Simulation summary

compound  system  theory  remark  gallium-69 contact hyperfine constant [MHz]  b(⁶⁹Ga) (axial hf term, A∥ = a + 2b) [MHz]
wurtzite GaN  N-site P paired with Ga-site Mn, charge +2, spin 1, about C3v symmetry, nucleus: Ga with 4 N at 1.93 to 1.95 Å, 5.77 Å from the atom with the most spin, mean of 6 alike  r2SCAN on HSE06 geometries  the isotropic part lacks core polarization; in a test radical the isotropic part was over 25% off the all-electron value  2.19  0.20